First-principles data

r2SCAN predicts that ThCr2Si2-type YIr2Si2 has a highest phonon energy of 61 meV.
r2SCAN with spin–orbit coupling predicts that electrons in cubic Ba2AuAs (Fm-3m) (remark: The undoped crystal's own electrons and holes change the coefficient by 10 μV/K or more up to 10¹⁹ per cm³ at 900 K, and the second set's often at heavier doping and lower temperature too. Those values hang on the gap, and on giving electrons and holes the same relaxation time. r2SCAN usually makes a gap too narrow. HSE06 gives these bands a gap of 0.86 eV) has a Seebeck coefficient at 900 K (doping 1e+18 per cm³) of -289 μV/K, a Seebeck coefficient at 900 K (doping 1e+19 per cm³) of -406 μV/K, a Seebeck coefficient at 900 K (doping 1e+20 per cm³) of -230 μV/K and a Seebeck coefficient at 900 K (doping 1e+21 per cm³) of -84 μV/K.